Calculated properties

1. BaB2O4 (space group R3c), +1% uniaxial strain along [0001]: DFT-r2SCAN (remark: without LO-TO splitting) highest-frequency Γ mode without LO–TO splitting 1548 cm⁻¹
2. MoWNbSe₆ (space group Cm): optB86b-vdW (remark: doubtful: it includes the strain energy of another functional's geometry) formation enthalpy -0.69 eV/atom
3. K2SrZn2S4 (space group C2/m): DFT (LDA) (remark: doubtful: it includes the strain energy of another functional's geometry) formation enthalpy -1.34 eV/atom
4. GaAl3BP5 (space group R3m), -1% biaxial strain in the (10-10) plane: DFT-PBEsol directional harmonic mean hole mass ⟨1/mh*⟩⁻¹ 0.309 m₀, strain energy 2.314 meV/atom, average in-plane stress (σxx + σyy)/2 (tensile > 0) -1.974 GPa
5. TiSrH₄ (space group R3̄m), 2 GPa: DFT-HSE06 calculated bandgap energy 0.00 eV
6. Mo₂W₂SeTe₇ (space group P3m1), +1% [11̄00] uniaxial strain: rev-vdW-DF2 directional harmonic mean hole mass ⟨1/mh*⟩⁻¹ 1.462 m₀, strain energy 0.929 meV/atom, uniaxial stress (tension positive) 1.241 GPa
7. wurtzite-derived ZnSiN₂: mBJ strong-absorption edge at α = 10 × 10⁴ cm⁻¹ 5.927 eV, optical reflectance for 589 nm light 12.01 %, refractive index at a wavelength of 589 nm 2.061, extinction coefficient κ (λ = 589 nm) 0.000, refractive index at a wavelength of 193 nm 2.742, extinction coefficient κ (λ = 193 nm) 0.302 [experiment: ZnSiN2 (Pna21): refractive index = 2.179 (film, at 676.4 nm, in the basal plane, TE min guided mode, assumed to be n_x)]
8. Al₄CuPtBa₂ (space group Amm2): DFT (LDA) formation enthalpy -0.53 eV/atom
9. Zn₇MgS₄Se₄ (space group P3m1): PET-OMat-S (machine-learned potential) lowest ω_opt(Γ) (< 0 if imaginary) 25.62 cm⁻¹
10. SnNiAu (space group P6̄2m): DFT-HSE06 average DOS within approximately ±0.2 eV of the Fermi level 0.403 states/eV per atom
11. Ba3MoO6 (space group C2/m): DFT-r2SCAN (remark: doubtful: it includes the strain energy of another functional's geometry) formation enthalpy -2.83 eV/atom
12. MnInOSe (space group P4/nmm): r2SCAN+rVV10 average DOS within approximately ±0.2 eV of the Fermi level 0.565 states/eV per atom, degree of spin polarisation around EF 67.73 %, largest atomic spin magnetic moment 4.083 μB